First-principles data

formula & case & method & remark & result \\
\hline
OH-terminated α-cristobalite SiO₂(101) with 4.9 single Si-OH groups per nm² & band of the C-H stretch of CH bonded to two C and Ru (5 modes per cell) at the reacting site before the step O-Ru(C5H5)(CO)2* + H2O → O-Ru(OH)(CO)2* + CpH (earlier: RuCpEt(CO)2 binds at O-H and loses Et as C2H6), 1.6 nm² cell & rev-vdW-DF2 & not checked against measurements & infrared intensity (per cell, field normal to the surface) 7.0 km/mol \\
(0001)-oriented β-Si₃N₄ with 6.0 NH₂ and 6.0 NH surface species per nm² & band of the N-H stretch of hydrogen-bonded NH2 bonded to Si (the lower in wavenumber of 2 such; one mode per cell) at the reacting site after the step N-Hf(NH2)(NMe2)2* + NH3 → N-Hf(NH2)2(NMe2)* + HNMe2 (earlier: Hf(NMe2)4 binds at N-H and loses NMe2 as HNMe2, then NH3 replaces the grafted group's NMe2 with NH2, releasing HNMe2), 1.5 nm² cell & r²SCAN+rVV10 & not checked against measurements; the product may have lower forms & infrared intensity (per cell, field normal to the surface) 55 km/mol \\
otherwise uncovered (001) face of silicon in its 2×1 reconstruction & band of the Si-Cl stretch of Cl bonded to Si (one mode per cell) at the reacting site before the step Cl* + H* → HCl(g) (at neighbouring atoms of two dimers in one row (Si-Cl and Sn-H)), 2.4 nm² cell & DFT-PBEsol & not checked against measurements & infrared intensity (per cell, field normal to the surface) 28 km/mol \\
Ru(0001) (clean) & band of the up-and-down vibration of H bonded to three Ru (one mode per cell) at the reacting site after the step NMe2* → MeN=CH2* + H* (earlier: NMe2 is adsorbed alone), 1.0 nm² cell & DFT-PBEsol & not checked against measurements; the product may have lower forms & infrared intensity (per cell, field normal to the surface) 0.0 km/mol \\
Mo(110) (clean) & band of the symmetric Mo-Si stretch of SiH bonded to four Mo (one mode per cell) at the reacting site before the step SiH2* → SiH* + H* (earlier: SiH4 dissociates at its bond to H, then the fragment gives H to the face), 1.1 nm² cell & rev-vdW-DF2 & not checked against measurements & infrared intensity (per cell, field normal to the surface) 1.4 km/mol \\
hydroxylated monoclinic HfO2(-111), with 2.3 terminal OH and 2.3 bridging OH per nm² & band of the bend of OH bonded to two Hf (the highest in wavenumber of 5 such; one mode per cell) at the reacting site after the step O-H* + TiCl4 → O-TiCl3* + HCl, 1.3 nm² cell & DFT-PBEsol & not checked against measurements; the product may have lower forms; rough, from few k-points & infrared intensity (per cell, summed over both in-plane directions) 120 km/mol \\
(0001)-oriented α-Al₂O₃ with a hydroxylated surface (15.3 bridging OH sites/nm²) & band of the antisymmetric Si-O stretch of O bonded to two Al and Si (mixed with the rock of CH3 bonded to Si; one mode per cell) at the reacting site after the step O-H* + O-SiMe2(NMe2)* → (O)2SiMe2* + HNMe2 (earlier: SiMe2(NMe2)2 binds at O-H and loses NMe2 as HNMe2), 1.4 nm² cell & r²SCAN+rVV10 & not checked against measurements; the product may have lower forms & infrared intensity (per cell, field normal to the surface) 45 km/mol \\